{"compound": "TaScC2", "space_group": "Fd-3m", "method": "r2SCAN", "remark": "doubtful: it includes the strain energy of another functional's geometry", "total energy with respect to the R-3m-ordered phase [meV per atom]": 0.269}
{"compound": "InLiO", "space_group": "Pmmm", "system": "at 15 GPa", "method": "PET-OMat-S (machine-learned potential)", "atomic volume [Å^3/atom]": 11.7}
{"compound": "Zr2GeSiS2", "space_group": "P-4m2", "system": "ε_biax = -1.6% in the (001) plane", "method": "BLYP", "atomic volume [Å^3/atom]": 18.2}
{"compound": "BiInAu4", "space_group": "R3", "system": "ε_biax = -1.5% in the (0001) plane", "method": "PBEsol", "half-trace of the in-plane stress tensor (compression negative) [GPa]": -2.127}
{"compound": "GeSi2O6", "space_group": "C2", "system": "ε_biax = +1% in the (001) plane", "method": "rigid-ion Morse (force field)", "E_strain [meV per atom]": 0.610, "half-trace of the in-plane stress tensor (compression negative) [GPa]": 0.703}
{"compound": "HfV4S5Se5", "space_group": "P3m1", "system": "at 2 GPa", "method": "vdW-DF-cx", "net magnetization [μ_B/atom]": 0.16}
{"compound": "GaInO3", "space_group": "R-3", "method": "LDA", "calculated minimum direct band gap [eV]": 1.479, "experiment": "GaInO3 (β-Ga2O3 type, C2/m): band gap 3.3 eV (approximate)"}
{"compound": "NbTaS2Se2", "space_group": "P3m1", "system": "-1.5% biaxial strain in the (0001) plane", "method": "PBE+D3(BJ)", "density of states within about 0.2 eV of the Fermi energy [states/eV per atom]": 0.823, "E_strain [meV per atom]": 7.254, "half-trace of the in-plane stress tensor (compression negative) [GPa]": -3.642}
{"compound": "HfSSe", "space_group": "R3m", "method": "PW91", "remark": "doubtful: it includes the strain energy of another functional's geometry", "ΔHf [eV atom⁻¹]": -1.27}
{"compound": "In6N5P", "space_group": "P3m1", "system": "-1.6% biaxial strain in the (0001) plane", "method": "r2SCAN", "density of states within about 0.4 eV of the Fermi energy [states/eV per atom]": 0.060, "E_strain [meV per atom]": 6.507, "half-trace of the in-plane stress tensor (compression negative) [GPa]": -3.750}
{"compound": "Zn2Al2O5", "space_group": "P63/mmc", "system": "-2% biaxial strain in the (10-10) plane", "method": "PBEsol", "length of lattice vector c [Å]": 21.87, "crystallographic density Dx [g/cm^3]": 4.861, "average nearest-neighbor distance [Å]": 1.896, "smallest first-neighbour distance of zinc [Å]": 1.926, "distance from Zn to its farthest first-shell neighbor [Å]": 1.943, "(10-10) out-of-plane strain [%]": 2.260}
{"compound": "TiRuCN", "space_group": "P3m1", "method": "SevenNet-l3i5 (machine-learned potential)", "remark": "without LO-TO splitting", "highest Γ-point phonon frequency [1/cm]": 624}
{"compound": "MgZn3S3Se", "space_group": "P3m1", "method": "PBEsol", "calculated VBM–CBM gap [eV]": 1.79}
{"compound": "HgSnSe2", "space_group": "P-4m2", "method": "PET-OMAD-S (machine-learned potential)", "remark": "without LO-TO splitting", "highest Γ-point phonon frequency [1/cm]": 151}
{"compound": "CdZn2O3", "space_group": "Cmc2_1", "method": "PBE", "distance from O to its farthest first-shell neighbor [Å]": 2.255}
{"compound": "CrAgSe2", "space_group": "R3m", "method": "PBE", "crystallographic density Dx [g/cm^3]": 6.151, "average nearest-neighbor distance [Å]": 2.548, "lattice parameter along the a axis [Å]": 3.755, "length of lattice vector c [Å]": 21.07, "d_avg (Se site to first-shell neighbours) [Å]": 2.628, "experiment": "a = 3.691, c = 21.22 Å"}